DFT results

## RuB (space group #109), (110) surface plane, slab thickness = 7.0 Å
optPBE-vdW results
remark: doubtful: it includes the strain energy of another functional's geometry
surface energy: 2.9 J/m²